DFT results

ωB97X-D3(BJ) run on gaseous TiCpCl3, name: trichloro(cyclopentadienyl)titanium finished: largest Cl–Ti–cyclopentadienyl angle = 115 °